pristine Ru(0001), surface Ru atom (bonded to 9 Ru, and to Cl of the adsorbate; level with the adsorbate-free surface's top heavy atom; one of 2 alike) beside intact adsorbed PCl3, coverage 0.99 per nm²
functional: r²SCAN on r²SCAN+rVV10 geometries
remark: at best metastable, as a reacted form is lower
ground-state QTAIM charge of Ru: 0.08 e
Bader charge of Ru with the core hole (hole charge included): -0.20 e